{"compound": "amorphous Si91H9 at 2.364 g/cm³", "method": "r2SCAN+rVV10", "remark": "a learned potential made the glass", "glass-limit thermal conductivity at 300 K from Cahill's formula [W/m-K]": 1.1, "high-temperature limit of the Cahill-Pohl minimum thermal conductivity [W/m-K]": 1.3, "longitudinal acoustic velocity [km s⁻¹]": 7.71, "transverse acoustic velocity [km s⁻¹]": 4.32}